Computed values

1. KZn2BO3Br2 (R32), Cd substituting for Zn, 1 in 14: vdW-DF2 (remark: doubtful: it includes the strain energy of another functional's geometry) substitutional energy 0.89 eV
2. MgHf3Ti2Ni6 (Immm): r²SCAN mean nearest-neighbour (NN) distance of hafnium for a coordination number of 8 2.687 Å
3. ordered Cd0.2Zn0.8S0.2Se0.8 (100) surface (#119), 8.0 Å film: HSE12 E_vac − E_VBM 6.42 eV
4. Al2PdPt2MnTi2 (#115), neutral Pt monovacancy (next to 4 Al, 4 Mn and 4 Ti), 32-atom cell, from the pure elements: PET-MAD-S 1.6 (machine-learned potential) (remark: doubtful: it relaxed to a cell whose proportions differ from the given one's by over 8%) E_form 2.15 eV
5. ordered Zr0.5Ti0.5GeO4 (#82): MACE-MPA-0 (machine-learned potential) formation energy from the elements -2.51 eV/atom
6. Cd2Zn2Pt4La3 (#44): BEEF-vdW D(E) averaged from about 0.4 eV below to about 0.4 eV above EF 0.542 states/eV per atom
7. Ni12Pd2PtFe (#25), neutral Ni monovacancy (site 5 of 8), 32-atom cell, from the pure elements: GGA-PBEsol E_form 1.20 eV
8. Ni3FeB2 (#42): PET-OMat-S (machine-learned potential) mean atomic volume 8.8 A^3/atom
9. ScGa5N6 (P3m1), C substituting for N (site 2 of 6), 1 in 18: HSE cell parameter a 3.248 Å, unit cell dimension c 15.70 Å, average bond length at the dopant site (4 nearest neighbors) 2.055 Å, change in average atomic volume 0.669 %
10. PtRhGe2 (#31): r2SCAN+rVV10 D(E) averaged from about 0.2 eV below to about 0.2 eV above EF 0.162 states/eV per atom
11. FeScSi (100) surface (#129), 5.8 Å film: GGA-PBEsol mean nearest-neighbour (NN) spacing 2.366 Å, slab thickness d between the centres of the outermost atoms 4.003 Å, shortest interatomic distance d_min 2.250 Å
12. InV5C2 (#71): vdW-DF2 mean atomic volume 12.9 A^3/atom
13. Re3Ti5 (#25): PET-OMAD-S (machine-learned potential) formation energy from the elements -0.25 eV/atom
14. Nb2Zr2C3 (11-20) surface (#166), 4.8 Å film: LDA WF 3.34 eV
15. Sr2Ni4Ga3Sn (C222), Zn substituting for Ni (site 2 of 3), 1 in 12: r2SCAN+rVV10 substitutional energy 0.18 eV
16. Cs3RbNa2As2 (P3m1), (11-20) surface, 8.1 Å film: WC (remark: doubtful: it includes the strain energy of another functional's geometry) surface energy σ 0.36 J/m²
17. PtSnO4 (#10), neutral O monovacancy (next to 2 Pt and 1 Sn), 24-atom cell: GGA-PBEsol average outward breathing displacement of the defect's nearest neighbours -0.032 Å, largest displacement of a host atom 0.073 Å
18. Co6Fe5Mn (#71), neutral Fe monovacancy (site 2 of 3), 24-atom cell, from the pure elements: r²SCAN E_form 3.27 eV
19. Fe7Ga (I4/mmm), neutral Ga vacancy, 32-atom cell, Ga-rich: r²SCAN E_form 2.76 eV
20. Ga9Ir2Y3 (#12): GGA-PBEsol D(E) averaged from about 0.4 eV below to about 0.4 eV above EF 0.262 states/eV per atom
21. BaCu4As2 (R-3m): r²SCAN D(E) averaged from about 0.4 eV below to about 0.4 eV above EF 0.240 states/eV per atom
22. HgSn5Se6 (#12), neutral Sn monovacancy (site 3 of 3), 36-atom cell, from the pure elements: GAM (remark: doubtful: it includes the strain energy of another functional's geometry) E_form 0.16 eV
23. Ni2PtFe3 (100) surface (#51), 5.5 Å film: GGA-PBEsol surface energy σ 2.66 J/m²
24. VMgO3 (#63), Mn substitutional on vanadium, 1 in 8: HSE theoretical largest spacing between adjacent energy levels near the Fermi level 2.278 eV, theoretical HOMO-LUMO energy gap ΔEHL 2.278 eV, net μ_spin per cell 10 μB, maximum atom-resolved spin moment 3.201 μB
25. RaAs3 (C2/m), Cs substituting for Ra, 1 in 8: HSE03 D(E) averaged from about 0.4 eV below to about 0.4 eV above EF 0.107 states/eV per atom
26. Co3Fe (#129), neutral Co monovacancy (next to 9 Co and 5 Fe), 32-atom cell: r²SCAN largest displacement of a host atom 0.057 Å
27. B8 BaO (11-20) surface, 3.7 Å film: SCAN+rVV10 electron affinity χ 0.74 eV [observed: BaO (Fm-3m): electron affinity = 1 eV (single crystal, approximate value, optical)]
28. Co2HfP2 (#164), neutral Co monovacancy, 30-atom cell: HSE D(E) averaged from about 0.4 eV below to about 0.4 eV above EF 0.446 states/eV per atom
29. Al10CuNiMo4 (#47), Zn substitutional on Al (next to 6 Al, 2 Cu and 4 Mo), 1 in 20: r²SCAN cell parameter a 3.742 Å, b-axis lattice constant 7.474 Å, unit cell dimension c 8.242 Å, average bond length at the dopant site (12 nearest neighbors) 2.728 Å, change in average atomic volume -0.055 %
30. Al2Ca2Se5 (#164): DD-r2SCANH theoretical largest spacing between adjacent energy levels near the Fermi level 2.312 eV, theoretical HOMO-LUMO energy gap ΔEHL 2.312 eV
31. Cs2SrSn2Se4 (C2/m), neutral Sn-on-Se antisite (7-fold site), 27-atom cell, from the pure elements: GGA-PBEsol E_form 3.36 eV
32. ZnBF5 (#15), Ga substitutional on Zn, 1 in 4: HSE substitutional energy 1.85 eV